We ran r2SCAN+rVV10 on a surface Ru atom (bonded to H and 9 Ru; level with the adsorbate-free surface's top heavy atom; one of 2 alike) beside reacted BuSH (split into C4H9S (on Ru) and H (on Ru)) on bare Ru(0001) surface (surface coverage 0.99 nm⁻²) (remark: other products may be lower) and found that its internuclear distance of the ruthenium-hydrogen bond is 1.91 Å, its shortest Ru–Ru bond length is 2.57 Å and its max. Ru-Ru bond distance is 2.73 Å.